Simulation summary

1. RhCu$_2$Al$_3$ [P4/mmm], point defect Ge$_{Al}$ (next to 6 Al, 4 Cu and 4 Rh), substitution level 1/12: r2SCAN-L density of states within about 0.4 eV of the Fermi level 0.344 states/eV per atom
2. α-TiAu, point defect Zr$_{Au}$, 25% Zr doping: HSE06 density of states within about 0.4 eV of the Fermi level 0.786 states/eV per atom
3. CoNi$_3$CuAl$_5$ [P4mm]: PBEsol density of states within about 0.4 eV of the Fermi level 0.416 states/eV per atom, spin polarisation near the Fermi level 3.13 %, largest spin moment on one atom 0.369 μB
4. YZr3N4 [Cmmm], neutral N vacancy (next to 1 Y and 5 Zr), 32-atom cell: r²SCAN density of states within about 0.4 eV of the Fermi level 0.280 states/eV per atom
5. MgY$_2$Pd$_3$Al$_4$ [P$\bar{4}$m2], point defect Va$_{Al}$ (q = 0) (site 3 of 3), 30-atom simulation cell: WC density of states within about 0.4 eV of the Fermi level 0.599 states/eV per atom
6. Pd$_5$Au$_2$Cu [I4/mmm], point defect Ag$_{Pd}$ (next to 4 Au and 8 Pd), substitution level 1/20: TM density of states within about 0.4 eV of the Fermi level 1.002 states/eV per atom
7. Hf$_3$Te$_2$ [I4/mmm], point defect Co$_{Hf}$ (10-fold site), substitution level 1/15: rVV10 density of states within about 0.4 eV of the Fermi level 0.554 states/eV per atom, spin polarisation near the Fermi level -0.35 %, net spin moment of the cell 2.187 μB, largest spin moment on one atom 1.706 μB
8. MgTaNi2 [P4/mmm], Nb substituting for Ta, 1 in 8: HSE06 density of states within about 0.4 eV of the Fermi level 0.360 states/eV per atom
9. HfMoWO9 [No. 99]: HISS density of states within about 0.4 eV of the Fermi level 0.138 states/eV per atom, spin polarisation near the Fermi level -99.87 %, largest spin moment on one atom 0.581 μB
10. Ag$_4$Cu$_5$ [P3m1]: rev-vdW-DF2 density of states within about 0.4 eV of the Fermi level 0.292 states/eV per atom
11. Pd$_2$In$_3$ [P$\bar{3}$m1]: HSEsol density of states within about 0.4 eV of the Fermi level 0.226 states/eV per atom
12. Sr3Ta4O12 [Im-3]: HSE06 (remark: doubtful) density of states within about 0.4 eV of the Fermi level 0.140 states/eV per atom
13. LaFe2Ga9 [P6/mmm]: r²SCAN density of states within about 0.4 eV of the Fermi level 0.414 states/eV per atom
14. V$_2$Sn$_3$Te$_{10}$ [C2/m]: MVS density of states within about 0.4 eV of the Fermi level 0.544 states/eV per atom, spin polarisation near the Fermi level 29.08 %, largest spin moment on one atom 1.540 μB
15. Ca$_5$Sn$_2$Sb [Fmmm], point defect In$_{Sn}$, substitution level 1/8: r²SCAN density of states within about 0.4 eV of the Fermi level 0.356 states/eV per atom
16. Rh$_8$LiSn$_{15}$ [Imm2]: BLYP density of states within about 0.4 eV of the Fermi level 0.427 states/eV per atom
17. ordered SrAu$_2$In$_{0.5}$Ga$_{1.5}$ [P$\bar{4}$m2], point defect Va$_{Ga}$ (q = 0) (4-fold site), 30-atom simulation cell: HSE06 density of states within about 0.4 eV of the Fermi level 0.393 states/eV per atom
18. Hf$_3$P [I$\bar{4}$]: optB88-vdW density of states within about 0.4 eV of the Fermi level 0.713 states/eV per atom
19. BaAuZnIn [R3m], point defect Cd$_{In}$, substitution level 1/8: r2SCAN+SOC density of states within about 0.4 eV of the Fermi level 0.610 states/eV per atom
20. SnSbAs$_2$ [R3m]: GAM (remark: doubtful: the average over energy may be far from the value at the Fermi level itself, and can even change the other way) density of states within about 0.4 eV of the Fermi level 0.423 states/eV per atom
21. Hf2WGa2 [P4/mbm], neutral W-on-Hf antisite, 30-atom cell: r²SCAN density of states within about 0.4 eV of the Fermi level 0.451 states/eV per atom
22. ordered SrPd$_2$In$_{1.5}$Ga$_{0.5}$ [P$\bar{4}$m2], point defect Y$_{Sr}$, substitution level 1/8: HSE06 density of states within about 0.4 eV of the Fermi level 0.399 states/eV per atom
23. Sc$_6$Bi$_3$TeS$_2$ [C2/m]: r²SCAN density of states within about 0.4 eV of the Fermi level 0.515 states/eV per atom, shear modulus (Hill average) 44.24 GPa, Young's modulus (Hill average) 110.6 GPa, energy of mixing from Sc2BiTe and Sc2BiS in the R-3m structure 23.48 meV/atom, Poisson's ratio (Hill average) 0.250, longitudinal speed of sound in a polycrystal 4.542 km/s
24. HfTi$_5$C$_3$ [C2/m], point defect Va$_{Ti}$ (q = 0) (site 3 of 4), 36-atom simulation cell: PBEsol density of states within about 0.4 eV of the Fermi level 0.725 states/eV per atom
25. Ti$_2$Sn [P6$_3$/mmc]: TM density of states within about 0.4 eV of the Fermi level 0.880 states/eV per atom
26. Sc8ZrN6 [R-3], O substituting for N, 5.56% O: r²SCAN (remark: doubtful: the average over energy may be far from the value at the Fermi level itself, and can even change the other way) density of states within about 0.4 eV of the Fermi level 0.387 states/eV per atom
27. RuPt$_2$NiAl$_4$ [I4/mmm], point defect Co$_{Ni}$, substitution level 1/4: PBEsol density of states within about 0.4 eV of the Fermi level 0.342 states/eV per atom
28. Pd$_5$HgP [P4/mmm], point defect Va$_{Hg}$ (q = 0), 28-atom simulation cell: MS0 density of states within about 0.4 eV of the Fermi level 0.591 states/eV per atom
29. Co$_4$Pd$_3$Pt [Cm]: r²SCAN density of states within about 0.4 eV of the Fermi level 0.818 states/eV per atom, spin polarisation near the Fermi level -71.13 %, largest spin moment on one atom 2.135 μB
30. SrCa$_2$ZnN [P4/mmm], point defect Va$_{Zn}$ (q = 0), 30-atom simulation cell: PBEsol density of states within about 0.4 eV of the Fermi level 0.702 states/eV per atom
31. In2Bi3Sb [P-6m2]: LDA density of states within about 0.4 eV of the Fermi level 0.549 states/eV per atom
32. SrZn$_2$ [P6$_3$/mmc], point defect Mg$_{Zn}$ (6-fold site), substitution level 1/24: PBEsol density of states within about 0.4 eV of the Fermi level 0.541 states/eV per atom